r2SCAN+D4 predicts that GaAlF6 (R-3) (remark: doubtful: it includes the strain energy of another functional's geometry) has an energy of mixing from GaF3 and AlF3 in the R-3c structure of 4.779 meV/atom.